First-principles data

With HSE06 on r2SCAN geometries, we obtain for an O atom (bonded to 1 In and 3 Zn at 1.92 to 2.38 Å) in amorphous InGaZnO4 of low density (5.24 g/cm³) (defect-free, quenched sample 3) (remark: such values missed their lab check; a learned potential made the glass; the sign means little, as η is near 1) a quadrupole coupling C_Q of ¹⁷O of -4.25 MHz.